Computed values

crystal & system & functional & remark & energy relative to adsorbed N [eV] \\
\hline
nitrogen interstitial in the subsurface region of Mo(100) & 4 N adatoms per cell (5.0 nm⁻²), the most weakly bound one moved to its preferred site between 2.15 and 4.3 Å deep while the rest remain adsorbed & rev-vdW-DF2 & this method missed its lab check on pure metals & 2.01 \\
subsurface N interstitial at the Si-terminated TaSi2(10-12) surface & 5 N adatoms per cell (4.9 nm⁻²), the most weakly bound one moved to its preferred site between 2.15 and 4.3 Å deep while the rest remain adsorbed & r2SCAN+rVV10 on rescaled rev-vdW-DF2 geometries & the same calculation in rev-vdW-DF2 missed its lab check on pure metals & 1.76 \\
interstitial N beneath the Al-terminated (110) surface of γ-TiAl & indices of the four-atom cell, the most weakly bound atom of an adsorbed layer of 4.4 N atoms/nm² (3 per cell), with the others left on the surface, most stable site 2.15 to 5 Å deep & RPBE on rescaled rev-vdW-DF2 geometries & the same calculation in rev-vdW-DF2 missed its lab check on pure metals & -0.82 \\
subsurface interstitial N under the Si-terminated NbSi2(10-12) surface & the most weakly bound atom of an adsorbed layer of 9.8 N atoms/nm² (10 per cell), with the others left on the surface, most stable site up to 2.15 Å deep & rev-vdW-DF2 & this method missed its lab check on pure metals; the layer reconstructs the surface, and other reconstructions may be lower & -0.43 \\